Computed values

HSE gives Ca on Si's site in 3C-SiC in F-43m (charge +1, 3 unpaired electrons) (remark: from a small supercell, whose images affect the defect strongly) a Ca self-force constant along the softest principal axis of 11.4 eV/Å², an intermediate principal value of the onsite force-constant tensor Φ_ii of the calcium atom of 11.5 eV/Å² and a maximum principal value of the onsite force-constant tensor Φ_ii of the calcium atom of 11.5 eV/Å².

HSE predicts that a Ca-for-Ge substitution in zinc-blende Ge0.5Si0.5 (ordered supercell, defect charge -2, Ca displaced from the lattice site after relaxation) (remark: from a small supercell, whose images affect the defect strongly) has a Ca self-force constant along the softest principal axis of 4.2 eV/Å², an intermediate principal value of the onsite force-constant tensor Φ_ii of the calcium atom of 4.2 eV/Å² and a maximum principal value of the onsite force-constant tensor Φ_ii of the calcium atom of 10.0 eV/Å².